## CaRhO6I (space group #149)
AM05 results
average volume per atom: 13.0 Å^3/atom